At the r²SCAN level, Fe3RuGa2 [P1] shows an average nearest-neighbor distance around Ru (CN = 10) of 2.607 Å.